HSE06+D3 gives C6H10ClNPbS2 (P-1) a calculated min. direct gap of 4.213 eV.